Simulation summary

Within LAK on r²SCAN geometries, an In atom (bonded to 5 O at 2.02 to 2.55 Å) in glassy InGaZnO4 (defect-free, quenched sample 3) (remark: such values missed their lab check, which had only other elements; a learned potential made the glass) is found to have a QCC C_Q for In-115 of -121 MHz.